Computed values

- rhombohedral AgZr3Te6 [R-3, rhombohedral]: r2SCAN+rVV10 shear modulus μ 25 GPa, Young's modulus E 63 GPa
- trigonal copper aluminium disulphide (CuAlS2) [P3m1, trigonal]: DFT-r2SCAN shear modulus μ 39.2 GPa, Young's modulus E 104 GPa
- orthorhombic NdMn2SiC [Cmcm, orthorhombic]: DFT-PBE shear modulus μ 84 GPa, Young's modulus E 209 GPa
- rhombohedral TiCu4Be [R3m, rhombohedral]: DFT-r2SCAN shear modulus μ 88 GPa, Young's modulus E 223 GPa
- monoclinic HgAu2SnTe4 [Pc, monoclinic]: r2SCAN+rVV10 shear modulus μ 7 GPa, Young's modulus E 19 GPa
- orthorhombic CsTiNbO5 [Pnma, orthorhombic]: r2SCAN+rVV10 shear modulus μ 41 GPa, Young's modulus E 104 GPa
- hexagonal KBeP [P63/mmc, hexagonal]: DFT-r2SCAN shear modulus μ 38 GPa, Young's modulus E 91 GPa
- monoclinic Tl2Pt3S4 [P2/m, monoclinic]: r2SCAN+rVV10 shear modulus μ 20 GPa, Young's modulus E 55 GPa
- tetragonal Zr2Ir2PbBi [P-4m2, tetragonal]: DFT-r2SCAN shear modulus μ 42 GPa, Young's modulus E 114 GPa
- tetragonal BaRhSn [P4/nmm, tetragonal]: DFT-r2SCAN shear modulus μ 16 GPa, Young's modulus E 41 GPa
- orthorhombic PbBiAuO2 [Cmcm, orthorhombic]: r2SCAN+rVV10 shear modulus μ 22 GPa, Young's modulus E 58 GPa
- tetragonal WMoPt2 [P4/mmm, tetragonal]: DFT-r2SCAN shear modulus μ 155 GPa, Young's modulus E 397 GPa